Calculated properties

We ran r2SCAN+rVV10 on Ba2RuH6 (Fm-3m) and found that its volume is 14.1 Å³ per atom. We ran RPBE harmonic vibrations on Pt3Ge/Re/Ru(0001) at +2% strain, 250 °C and found that its M-CO stretch of atop CO is 423 cm⁻¹ and its C-O stretch of atop CO is 2057 cm⁻¹. We ran r2SCAN+rVV10 on WCuTlS₄ (100) (#82) (atoms: as cut) and found that its semilocal ionisation energy is 5.78 eV and its semilocal electron affinity is 4.29 eV. When Bi₂CaKO₆ (#26) is calculated with DFT-PBEsol, the formation energy is -1.56 eV per atom.